First-principles data

Q: What does ωB97M-V/SMD//B3LYP-D4 give for the second transition state in the aqueous cleavage of the Si-F bond of SiH2(SiH3)-F (a cluster model of silicon after a halogen's etch) by water (helped by HF) (3 further explicit waters, etchant at 1 mol/L, associative path; at this point: Si-F breaks and 2 H transfers)?
A: The Si-F WBO (bond to leaving group) is 0.32, the IAO atomic charge at the Si centre is 0.87 e and the leaving-fluorine IAO charge is -0.61 e.

Task: estimate the r2SCAN result for an O monovacancy paired with a Mg dopant on a Hf site in monoclinic ordered Hf$_{0.5}$Zr$_{0.5}$O$_2$ in Pc, no. 7 (polar o-phase, (001) planes stacked Hf/Zr/Hf/Zr, q = 0, O site with 2 × d(Hf–O) of 2.04–2.13 Å and 1 × d(Zr–O) of 2.17 Å) (remark: such values missed their lab check).
Answer: O 1s XPS binding energy shift from the pristine host (initial-state approximation, one atom 2.0 Å away from the defect center) -0.11 eV, O 1s binding energy shift from the defect-free crystal in the initial-state approximation, for one atom 2.4 Å from the defect centre (lower value of 2 site types at this distance) -0.39 eV, O 1s BE shift vs. defect-free bulk in the initial-state approximation (single atom 2.4 Å from the defect centre, higher-valued of 2 environments at this distance) -0.30 eV, O 1s XPS binding energy shift from the pristine host (initial-state approximation, one atom 2.5 Å away from the defect center) -0.44 eV, O 1s binding energy shift from the defect-free crystal in the initial-state approximation, for one atom 2.8 Å from the defect centre (lower value of 2 site types at this distance) -0.51 eV and O 1s BE shift vs. defect-free bulk in the initial-state approximation (single atom 2.8 Å from the defect centre, higher-valued of 2 environments at this distance) 0.18 eV

Q: What does HSE06 give for Ni at a substitutional site in Si (spin state with total moment 1 μB for defect charge +1 and 0 μB for defect charge 0) (remark: the spin is unsure; such values missed their lab check)?
A: The spectral width of the emission at T = 0 K (e⁻ capture, initial q = +1) is 0.13 eV.

Task: estimate the ωB97M-V/SMD//B3LYP-D4 result for the first intermediate in the aqueous cleavage of the Si-N bond of Si(NH2)3-NHSi(NH2)3 (a cluster model of silicon nitride) by OH⁻ (3 further explicit waters, etchant at 1 mol/L, associative path; at this point: adduct).
Answer: Si-N WBO (bond to leaving group) 0.68, IAO atomic charge at the Si centre 1.69 e, leaving-nitrogen IAO charge -1.17 e and Si-O WBO (newly formed bond) 0.54